[r2SCAN] strontium mercury cadmium fluoride SrHgCd2F8 (Pmmm): dNN(Cd–F) = 2.34 angstrom, dNN(Hg–F) = 2.39 angstrom, dNN(Sr–F) = 2.45 angstrom